DFT results

- C8H12O4 (P-1), external pressure of 6 GPa: HSE06+D3(BJ) calculated direct gap Eg,dir 4.906 eV, harmonic mean of the directional hole effective masses 1.848 m₀